Calculated properties

formula  symmetry  system  method  result
TiNbVO6  P21  -  r2SCAN meta-GGA  E_f -3.00 eV atom⁻¹
Ba3SrCa4  Im-3m  start: r²SCAN  G₀W₀@r2SCAN  G0W0 quasiparticle lifetime of electrons 2 eV above the Fermi level 2.3 fs; inelastic mean free path of electrons at 2 eV from one-shot GW 0.7 nm; G0W0 quasiparticle lifetime of holes 2 eV below the Fermi level 1.2 fs; inelastic scattering length of holes at 2 eV in the G0W0 approximation 0.6 nm; inelastic mean free path of electrons at 5 eV from one-shot GW 0.2 nm
triclinic LiMoO2  P-1  -  Boltzmann equation in r2SCAN  r2SCAN BTE coherent share of κ_lat at room temperature 8.04 %; ratio of largest to smallest principal lattice thermal conductivity at room temperature from the phonon Boltzmann equation at the r²SCAN level 2.57; lowest directional κ_L at room temperature (r2SCAN, phonon BTE) 3.73 W m-1 K-1; ⟨Γ/ω⟩ (phonon BTE, r2SCAN, 300 K) 3.26 %; orientation-averaged phonon thermal conductivity at room temperature from r²SCAN Boltzmann transport calculations 7.13 W m-1 K-1
orthorhombic Li3MgHf12N16  Amm2  -  r2SCAN meta-GGA  volume per atom 11.1 Å^3/atom